[r2SCAN meta-GGA] Cu3 Ir1 [P4/nmm, No. 129]: occupation n_5d per Ir atom = 7.9, normalized first moment of the occupied Ir 5d projected density of states about EF = -3.86 eV, occupation n_3d per Cu atom = 9.8, normalized first moment of the occupied Cu 3d projected density of states about EF = -2.93 eV
[r2SCAN meta-GGA] Nb2Cu3Zn [P63/mmc]: formation enthalpy = 0.0 eV per atom
[r2SCAN meta-GGA] Ca1 Cu2 In3 [Cmcm, No. 63]: interband part of Im ε(ω) at a photon energy of 0.5 eV = 41, interband part of Im ε(ω) at a photon energy of 0.75 eV = 33, interband part of Im ε(ω) at a photon energy of 1 eV = 32, interband part of Im ε(ω) at a photon energy of 1.25 eV = 47, interband part of Im ε(ω) at a photon energy of 1.5 eV = 44, interband part of Im ε(ω) at a photon energy of 2 eV = 35
[r2SCAN meta-GGA] Ni1 Pd2 Sc4 [R3̄m, No. 166]: formation enthalpy = -0.6 eV per atom
[r2SCAN+rVV10] Ag4 Bi4 Ca3 [Immm, No. 71]: average atomic basin volume of calcium from Bader analysis = 15.8 Å³, average atomic basin volume of silver from Bader analysis = 23.2 Å³, average atomic basin volume of bismuth from Bader analysis = 36.8 Å³
[r2SCAN meta-GGA] Ta5 W3 [Cmmm, No. 65]: free-carrier plasma energy without interband screening = 7.23 eV, minimum principal-axis bare plasma energy ħω_p,min = 6.88 eV, lowest plasmon energy = 23.66 eV, plasmonic quality factor −ε1/ε2 at 633 nm = 0.10, solar absorptance αs (opaque) = 35 %, visible light transmission (VLT) through a 10 nm film = 28 %
[r2SCAN meta-GGA] Ge1 O5 Pb3 [P2₁, No. 4]: occupation n_6s per Pb atom = 1.8, mean energy of the filled lead 6s states measured from the valence band edge = -5.70 eV, occupation n_6p per Pb atom = 1.1, mean energy of the filled lead 6p states measured from the valence band edge = -2.78 eV, occupation n_4s per Ge atom = 0.6, mean energy of the filled germanium 4s states measured from the valence band edge = -7.14 eV
[r2SCAN meta-GGA] F1 H1 Sr2 Te1 [I4̄m2, No. 119]: distance to the convex hull = 14 meV per atom, E_coh = 4.09 eV per atom, mass density = 4.72 g/cm³, spin-orbit-corrected formation energy per atom = -2.269 eV per atom
[r2SCAN + SOC] Bi1 Mn1 Pd4 [C2/m, No. 12]: magnetocrystalline anisotropy K = 0.55 MJ/m³, MAE = 0.34 meV per magnetic atom
[r2SCAN meta-GGA] Ge4 Ni3 Pt1 Sr2 [P4̄m2, No. 115]: reflectance at a wavelength of 450 nm = 42 %, reflectance at a wavelength of 550 nm = 50 %, reflectance at a wavelength of 633 nm = 60 %, reflectance at a wavelength of 650 nm = 61 %
[r2SCAN meta-GGA] Ge1 Rh3 Y2 [P6₃/mmc, No. 194]: EFG Vzz (Y) = 2.70 ×10²¹ V/m², EFG asymmetry parameter η at the Y site = 0.00, EFG Vzz (Rh) = -8.64 ×10²¹ V/m², EFG asymmetry parameter η at the Rh site = 0.74, EFG Vzz (Ge) = -4.66 ×10²¹ V/m², EFG asymmetry parameter η at the Ge site = 0.00
[r2SCAN+rVV10 shifted to the HSE06 gap] C₁₀H₁₄B₂Cl₄N₂O₄Pt [P1̄, No. 2]: refractive index at 589 nm in a direction 24° from the b axis = 1.68, refractive index at 589 nm in a direction 45° from the a axis = 1.87, refractive index at 34° from [001] at a wavelength of 589 nm = 1.91
[r2SCAN meta-GGA] MgPdAu [Cm]: nearest-neighbour Mg–Pd distance = 2.75 Å, nearest-neighbour Mg–Au distance = 2.78 Å, nearest-neighbour Pd–Au distance = 2.78 Å
[r2SCAN meta-GGA] BaGaAl [P4/nmm]: occupation n_3p per Al atom = 2.1, normalized first moment of the occupied Al 3p projected density of states about EF = -3.48 eV
[r2SCAN meta-GGA] Cu2 P4 Zr9 [P4/mbm, No. 127]: interband part of Im ε(ω) at a photon energy of 0.5 eV = 74, interband part of Im ε(ω) at a photon energy of 0.75 eV = 42, interband part of Im ε(ω) at a photon energy of 1 eV = 28, interband part of Im ε(ω) at a photon energy of 1.25 eV = 23, interband part of Im ε(ω) at a photon energy of 1.5 eV = 20, interband part of Im ε(ω) at a photon energy of 2 eV = 19
[r2SCAN+rVV10] C₁₃H₁₆N₂O₄ [P1̄, No. 2]: occupation n_2p per N atom = 3.1, mean energy of the filled nitrogen 2p states measured from the valence band edge = -5.71 eV